Computed values

With the study of adsorption in HSE06 (starting from r2SCAN's structures), we obtain for the (101) surface plane of tetragonal HfZr2Ni4Sb4 [I-42m, No. 121] (slab: large) a HSE06 ΔE_ads(C) of 2.41 eV.
Calculations on the (0001) surface plane of trigonal Ni2Cu [P-3m1, No. 164] with the study of adsorption in HSE06 (starting from r2SCAN's structures) yield a HSE06 ΔE_ads(C) of 3.536 eV, an energy of adsorption of CH3 from the Heyd–Scuseria–Ernzerhof (HSE06) functional of 0.78 eV and a difference in adsorption energy (C minus CH3) at the HSE06 level of 2.75 eV.
With the study of adsorption in HSE06 (starting from r2SCAN's structures), we obtain for the (130) surface plane of orthorhombic YPdAg [Cmcm, No. 63] a HSE06 ΔE_ads(C) of 3.385 eV, an energy of adsorption of CH3 from the Heyd–Scuseria–Ernzerhof (HSE06) functional of 0.62 eV and a difference in adsorption energy (C minus CH3) at the HSE06 level of 2.77 eV.
With the study of adsorption in HSE06 (starting from r2SCAN's structures), we obtain for the (210) surface plane of delta-dinickel silicide a HSE06 ΔE_ads(C) of 3.099 eV, an energy of adsorption of CH3 from the Heyd–Scuseria–Ernzerhof (HSE06) functional of 0.54 eV and a difference in adsorption energy (C minus CH3) at the HSE06 level of 2.55 eV.
Calculations on the (111) surface plane of orthorhombic Pd2Se [Pnma, No. 62] with the study of adsorption in HSE06 (starting from r2SCAN's structures) yield a HSE06 ΔE_ads(C) of 2.878 eV.